DFT results

## tetragonal HfWO4 (I41md)
SevenNet-0 (machine-learned potential) results
lowest optical phonon at the zone centre (negative if imaginary): -100.2 cm⁻¹

## tetragonal LiHg2AlSe4 (I-42m)
PET-OMat-S (machine-learned potential) results
lowest optical phonon at the zone centre (negative if imaginary): 26.78 cm⁻¹

## orthorhombic Li2SnO3 (Cmc21)
DFT-PBEsol results
lowest optical phonon at the zone centre (negative if imaginary): 97.39 cm⁻¹
mean electronic relative permittivity: 3.609
long-wavelength refractive index (mean over directions): 1.900

## Pt2AgCuAl6 (P3m1)
MACE-MPA-0 (machine-learned potential) results
lowest optical phonon at the zone centre (negative if imaginary): 58.34 cm⁻¹

## tetragonal CsRb3S2 (P-4m2)
SevenNet-0 (machine-learned potential) results
lowest optical phonon at the zone centre (negative if imaginary): 27.50 cm⁻¹

## orthorhombic Ag13In3 (Amm2)
DFT-PBEsol results
lowest optical phonon at the zone centre (negative if imaginary): 55.66 cm⁻¹

## Co4Al3Ni (Immm)
EAM (force field) results
lowest optical phonon at the zone centre (negative if imaginary): 32.48 cm⁻¹

## cubic BePb3S4 (P-43m)
PET-MAD-S 1.6 (machine-learned potential) results
lowest optical phonon at the zone centre (negative if imaginary): 35.32 cm⁻¹

## orthorhombic Ta6MoW4Ru (Imm2)
MACE-MPA-0 (machine-learned potential) results
lowest optical phonon at the zone centre (negative if imaginary): 108.6 cm⁻¹

## CdGeTeO6 (P312)
DFT-PBEsol results
lowest optical phonon at the zone centre (negative if imaginary): 123.8 cm⁻¹
mean electronic relative permittivity: 4.181
long-wavelength refractive index (mean over directions): 2.045
birefringence (extraordinary less ordinary index): -0.151

## tetragonal Na3FeO4 (I4/mmm)
MACE-MPA-0 (machine-learned potential) results
remark: not the ground state
lowest optical phonon at the zone centre (negative if imaginary): -151.8 cm⁻¹

## tetragonal MgAg2Sn (P4/mmm)
DFT-HSE06 results
lowest optical phonon at the zone centre (negative if imaginary): 72.11 cm⁻¹

## monoclinic ZrHfSe2Te2 (P2/m)
rev-vdW-DF2 results
lowest optical phonon at the zone centre (negative if imaginary): 59.38 cm⁻¹

## Rb2LiScH6 (Fm-3m)
DFT-HSE06 results
lowest optical phonon at the zone centre (negative if imaginary): 91.01 cm⁻¹

## monoclinic AgAu3Sn (C2/c)
DFT-r2SCAN results
lowest optical phonon at the zone centre (negative if imaginary): 29.98 cm⁻¹

## tetragonal HfNb2Cu (P4/mmm)
PET-OMat-S (machine-learned potential) results
lowest optical phonon at the zone centre (negative if imaginary): 74.36 cm⁻¹

## cubic Ir2CdGa (Fm-3m)
DFT-r2SCAN results
lowest optical phonon at the zone centre (negative if imaginary): 125.3 cm⁻¹

## orthorhombic FeMnNi3 (Imm2)
PET-OMat-S (machine-learned potential) results
lowest optical phonon at the zone centre (negative if imaginary): 119.0 cm⁻¹

## Ga4AlInN6 (R3)
DFT-PBEsol results
lowest optical phonon at the zone centre (negative if imaginary): 123.2 cm⁻¹
mean electronic relative permittivity: 5.975
long-wavelength refractive index (mean over directions): 2.444

## monoclinic WTiV2O8 (Cm)
PET-OMat-S (machine-learned potential) results
lowest optical phonon at the zone centre (negative if imaginary): 119.3 cm⁻¹

## hexagonal NbCr6Ge6 (P6/mmm)
PET-OMat-S (machine-learned potential) results
lowest optical phonon at the zone centre (negative if imaginary): 83.40 cm⁻¹

## tetragonal NbNiGe (P4/nmm)
MACE-MPA-0 (machine-learned potential) results
lowest optical phonon at the zone centre (negative if imaginary): 90.70 cm⁻¹

## orthorhombic Mn6WFe (Amm2)
DFT-PBEsol results
remark: doubtful
lowest optical phonon at the zone centre (negative if imaginary): 76.27 cm⁻¹

## orthorhombic In3GaN3Sb (Amm2)
DFT-PBEsol results
lowest optical phonon at the zone centre (negative if imaginary): 54.23 cm⁻¹